Computed values

orthorhombic Ba1 Ca1 S3 Zn1 (#63), v_{Zn}^{0}, calculated in a cell of 36 atoms / HSEsol / net spin magnetization integrated over the cell 2 Bohr magnetons / largest local magnetic moment (spin contribution) 0.359 Bohr magnetons
2H-WS2 (P63/mmc), Cd substituting for W, 1 in 8 / r²SCAN+D3(BJ) (remark: doubtful: the moment doesn't fit the electron count, so bands are partly filled on this k-mesh) / net spin magnetization integrated over the cell 0.837 Bohr magnetons / largest local magnetic moment (spin contribution) 0.095 Bohr magnetons
pyrite-type platinum pernitride, Ni_{N}, substituted fraction x = 1/16 / DFT-PBEsol / net spin magnetization integrated over the cell 1 Bohr magnetons / largest local magnetic moment (spin contribution) 0.368 Bohr magnetons
tetragonal As1 Bi1 K2 Mg2 (#99), Cu_{Mg}, substituted fraction x = 1/8 / DFT (r2SCAN) (remark: doubtful) / net spin magnetization integrated over the cell 0.332 Bohr magnetons / largest local magnetic moment (spin contribution) 0.037 Bohr magnetons
Sr2PbO4-type cadmium orthostannate, C_{O} (5-fold site), substituted fraction x = 1/16 / DFT-PBEsol / net spin magnetization integrated over the cell 2 Bohr magnetons / largest local magnetic moment (spin contribution) 0.865 Bohr magnetons
orthorhombic Mg1 O5 V2 (#63), Cd_{V}, 25% Cd-doped / PBEsol+U / net spin magnetization integrated over the cell 1 Bohr magnetons / largest local magnetic moment (spin contribution) 0.558 Bohr magnetons
monoclinic Lu1 Nb2 O8 Y1 (#3), v_{Nb}^{0} (site 2 of 2), calculated in a cell of 24 atoms / LAK / net spin magnetization integrated over the cell 5 Bohr magnetons / largest local magnetic moment (spin contribution) 0.981 Bohr magnetons
Ca3Pt2Ni7 (R-3m), neutral Ca vacancy (16-fold site), 36-atom cell / HSE12 (remark: doubtful) / net spin magnetization integrated over the cell 15.81 Bohr magnetons
tetragonal Cd1 Na2 S4 Sn1 (#82), Sr_{Na} (site 2 of 2), substituted fraction x = 1/8 / MS1 (remark: doubtful) / net spin magnetization integrated over the cell 0.443 Bohr magnetons / largest local magnetic moment (spin contribution) 0.054 Bohr magnetons
orthorhombic Ge1 Ni1 O4 Zn1 (#63), F_{O} (3-fold site), 12.5% F-doped / DFT-PBEsol (remark: not the ground state; doubtful: the moment doesn't fit the electron count, so bands are partly filled on this k-mesh) / net spin magnetization integrated over the cell 3.316 Bohr magnetons / largest local magnetic moment (spin contribution) 1.429 Bohr magnetons
tetragonal I3 Na1 O8 (#81), P_{O} (site 4 of 4), 3.12% P-doped / DFT-PBEsol / net spin magnetization integrated over the cell 1 Bohr magnetons / largest local magnetic moment (spin contribution) 0.509 Bohr magnetons
trigonal F6 Ga1 Li1 Tl2 (#164), v_{Tl}^{0}, calculated in a cell of 30 atoms / TASK / net spin magnetization integrated over the cell 1 Bohr magnetons / largest local magnetic moment (spin contribution) 0.500 Bohr magnetons
triclinic CuSiF6 (copper fluorosilicate) (#2), v_{F}^{0} (site 1 of 3), calculated in a cell of 32 atoms / DFT-PBEsol / net spin magnetization integrated over the cell 3 Bohr magnetons / largest local magnetic moment (spin contribution) 0.661 Bohr magnetons
orthorhombic K2 Li1 Sb1 (#63), v_{K}^{0}, calculated in a cell of 32 atoms / hybrid DFT (HSE06) (remark: doubtful) / net spin magnetization integrated over the cell 0.999 Bohr magnetons
hexagonal delafossite ScCuO2, Nb_{Cu}, substituted fraction x = 1/8 / DFT-PBEsol / net spin magnetization integrated over the cell 2 Bohr magnetons
monoclinic Cu1 Mn1 Na1 Se2 (#8), Se_{i}^{0}, calculated in a cell of 30 atoms / DFT (r2SCAN) / net spin magnetization integrated over the cell 0.002 Bohr magnetons / largest local magnetic moment (spin contribution) 4.141 Bohr magnetons
stannite CZGS, Nb_{Ge}, substituted fraction x = 1/5 / r²SCAN+rVV10 / net spin magnetization integrated over the cell 1 Bohr magnetons / largest local magnetic moment (spin contribution) 0.640 Bohr magnetons
monoclinic Cd1 S1 Se5 Zn5 (#8), v_{Zn}^{0} (site 5 of 5), calculated in a cell of 36 atoms / DFT-PBEsol (remark: doubtful) / net spin magnetization integrated over the cell 0.224 Bohr magnetons / largest local magnetic moment (spin contribution) 0.033 Bohr magnetons
orthorhombic Mn1 N4 P1 Zn2 (#42), Al_{Zn}, substituted fraction x = 1/8 / DFT (r2SCAN) (remark: doubtful) / net spin magnetization integrated over the cell 0.007 Bohr magnetons / largest local magnetic moment (spin contribution) 3.669 Bohr magnetons
tetragonal Al1 Cl1 H4 Na2 O4 (#129), Na_{Al}^{0}, calculated in a cell of 48 atoms / DFT-PBEsol / net spin magnetization integrated over the cell 2 Bohr magnetons / largest local magnetic moment (spin contribution) 0.181 Bohr magnetons
tetragonal MgC2 (magnesium acetylide) (#136), Ru_{Mg}, 25% Ru-doped / DFT (LDA) (remark: doubtful) / net spin magnetization integrated over the cell 0.361 Bohr magnetons / largest local magnetic moment (spin contribution) 0.252 Bohr magnetons
orthorhombic LiMnO2 (lithium manganese(III) oxide) (#70), O_{i}^{0}, calculated in a cell of 32 atoms / r²SCAN+rVV10 / net spin magnetization integrated over the cell 0.000 Bohr magnetons / largest local magnetic moment (spin contribution) 3.361 Bohr magnetons
trigonal Br6 Hf1 Li2 (#162), v_{Br}^{0}, calculated in a cell of 27 atoms / rev-vdW-DF2 / net spin magnetization integrated over the cell 0.999 Bohr magnetons / largest local magnetic moment (spin contribution) 0.274 Bohr magnetons
LiHfPtAl (F-43m), Cd substituting for Al, 1 in 8 / DFT (LDA) (remark: doubtful: the moment doesn't fit the electron count, so bands are partly filled on this k-mesh) / net spin magnetization integrated over the cell 0.513 Bohr magnetons / largest local magnetic moment (spin contribution) 0.042 Bohr magnetons